{"compound": "gaseous RuH2(CO)2⁻", "system": "doublet, anion of: dicarbonyldihydridoruthenium", "method": "ωB97X-D3(BJ)", "distance between the central Ru atom and a coordinating H atom [Å]": 1.706, "distance between the central Ru atom and a coordinating C atom [Å]": 1.880, "bond angle ∠(C–Ru–C) [degrees]": 99, "narrowest C–Ru–H angle [degrees]": 89, "largest carbon–ruthenium–hydrogen bond angle [degrees]": 172, "bond angle ∠(H–Ru–H) [degrees]": 83}
{"compound": "gas-phase ligand exchange RuCp2 + AlH3 → RuHCp + AlH2Cp", "method": "ωB97X-D3(BJ)", "newly formed Ru–H bond distance in product 1 [Å]": 1.66, "Mayer bond index for the Ru-H bond formed in the first product": 0.91, "Ru Hirshfeld charge (first product) [e]": 0.30, "Al-C distance (new bond, second product) [Å]": 2.23, "Mayer bond order of the new Al-C bond in the second product": 1.88, "q(Al) (Hirshfeld, second product) [e]": 0.40}
{"compound": "bimolecular gas-phase exchange RuCl4 + BH3 → RuHCl3 + BH2Cl", "method": "ωB97X-D3(BJ)", "remark": "a ground state's spin is unsure", "newly formed Ru–H bond distance in product 1 [Å]": 1.52, "Mayer bond index for the Ru-H bond formed in the first product": 0.95, "Ru Hirshfeld charge (first product) [e]": 0.44}
{"compound": "gaseous RuH(PF3)3⁺", "system": "singlet, cation of: hydridotris(trifluorophosphine)ruthenium", "method": "ωB97X-D3(BJ)", "distance between the ruthenium and hydrogen atoms [Å]": 1.539, "center-to-ligand d_min(Ru–P) [Å]": 2.126, "center-to-ligand d_max(Ru–P) [Å]": 2.286, "narrowest H–Ru–P angle [degrees]": 84, "largest hydrogen–ruthenium–phosphorus bond angle [degrees]": 85, "smallest angle subtended at ruthenium by two bonded phosphorus atoms [degrees]": 91}
{"compound": "gaseous RuHF2⁻", "system": "triplet, anion of: difluorohydridoruthenium", "method": "ωB97X-D3(BJ)", "distance between the ruthenium and hydrogen atoms [Å]": 1.578, "distance between the central Ru atom and a coordinating F atom [Å]": 1.936, "bond angle ∠(F–Ru–F) [degrees]": 165, "narrowest F–Ru–H angle [degrees]": 95, "largest fluorine–ruthenium–hydrogen bond angle [degrees]": 99}
{"compound": "gaseous RuH(CO)", "system": "name: carbonylhydridoruthenium", "method": "ωB97X-D3(BJ)", "distance between the ruthenium and hydrogen atoms [Å]": 1.562, "distance between the ruthenium and carbon atoms [Å]": 1.786, "angle C-Ru-H [degrees]": 85}
{"compound": "gas-phase ligand exchange Ru(EtCp)2 + AlH3 → RuH(EtCp) + AlH2(EtCp)", "method": "ωB97X-D3(BJ)", "newly formed Ru–H bond distance in product 1 [Å]": 1.66, "Mayer bond index for the Ru-H bond formed in the first product": 0.91, "Ru Hirshfeld charge (first product) [e]": 0.29, "Al-C distance (new bond, second product) [Å]": 2.22, "Mayer bond order of the new Al-C bond in the second product": 1.87, "q(Al) (Hirshfeld, second product) [e]": 0.39}
{"compound": "gaseous RuH(CO)4", "system": "name: tetracarbonylhydridoruthenium", "method": "ωB97X-D3(BJ)", "distance between the ruthenium and hydrogen atoms [Å]": 1.632, "center-to-ligand d_min(Ru–C) [Å]": 1.905, "center-to-ligand d_max(Ru–C) [Å]": 1.979, "smallest angle subtended at ruthenium by two bonded carbon atoms [degrees]": 97, "θ_max(C–Ru–C) [degrees]": 158, "narrowest C–Ru–H angle [degrees]": 82}